Compound  Case  Functional  Remark  Trajectory's peak potential energy above that of the defect-free crystal [eV]
ordered In0.5Ga0.5As  recoiling Ga atom, CuAu-ordered zinc blende structure, bonded to 4 As, 144-atom cell at 0 K, kicked about 3° off [111], 5° from pointing at a bonded neighbour, on a line that passes 0.2 Å from the As atom 2.5 Å ahead, one trajectory after a recoil of 13.1 eV  RPBE on r2SCAN geometries  not checked against measurements  9.55